DFT results

* Mn$_2$NaBr$_6$ (C2, #5): DFT-r2SCAN volume 26.2 Å^3/atom